| formula | space group | system | method | result |
|---|---|---|---|---|
| HgBr | I4/mmm | on the lattice of HgCl | HSE06+D3 | mean nearest-neighbour distance 2.552 Å; Br-site bond distance averaged over the first neighbor shell 2.552 Å |
| Sn₂MgBeP₄ | I4̄2m, tetragonal | on the lattice of BeMgSn2As4 | r2SCAN meta-GGA | mean nearest-neighbour distance 2.411 Å; P-site bond distance averaged over the first neighbor shell 2.292 Å |
| Ag2CdGeS2Se2 | Fmm2 | on the lattice of Ag2CdSiS2Se2 | r2SCAN meta-GGA | mean nearest-neighbour distance 2.371 Å; average distance from the Ge site to its 4 nearest neighbors 2.296 Å |
| Al₄GaInPd₄ | C2/m, monoclinic | -3% uniaxial strain along [001], other dimensions held | r2SCAN meta-GGA | mean nearest-neighbour distance 2.499 Å; shortest bond length from Ga to its first coordination sphere 2.500 Å; maximum first-shell Ga–neighbour separation r_max 2.585 Å |
| Ag2Si | R-3m | on the lattice of Li2Si | r2SCAN meta-GGA | mean nearest-neighbour distance 2.555 Å; Ag-site bond distance averaged over the first neighbor shell 2.897 Å |
| Pb₂S₃ | R3̄m, rhombohedral | on the lattice of Sn2S3 | r2SCAN+rVV10 | mean nearest-neighbour distance 2.721 Å; average distance from the Pb site to its 6 nearest neighbors 2.785 Å |
| AlRuMn | P4/nmm, tetragonal | on the lattice of MnFeAl | DFT (PBEsol) | mean nearest-neighbour distance 2.416 Å; average distance from the Ru site to its 8 nearest neighbors 2.536 Å |
| VSSe | P3m1 | on the lattice of HfSSe | r2SCAN+D3(BJ) | mean nearest-neighbour distance 2.519 Å; average distance from the V site to its 6 nearest neighbors 2.531 Å |
| Mg2SO | Cmmm | +5.4% shear strain between [010] and [100] | r2SCAN meta-GGA | mean nearest-neighbour distance 2.094 Å; shortest bond length from O to its first coordination sphere 1.988 Å; maximum first-shell O–neighbour separation r_max 2.037 Å |
| Al7P4Sb3 | R3m | on the lattice of Ga7P4Sb3 | r2SCAN meta-GGA | mean nearest-neighbour distance 2.434 Å; average distance from the Al site to its 4 nearest neighbors 2.495 Å |
| A15 W | - | +1.5% biaxial strain in the (001) plane, other dimensions held | r2SCAN meta-GGA | mean nearest-neighbour distance 2.622 Å; shortest bond length from W to its first coordination sphere 2.527 Å; maximum first-shell W–neighbour separation r_max 3.133 Å |
| Al4SbP3 | P21 | on the lattice of Al4SbAs3 | HSE06 hybrid DFT | mean nearest-neighbour distance 2.409 Å; average distance from the P site to its 4 nearest neighbors 2.483 Å |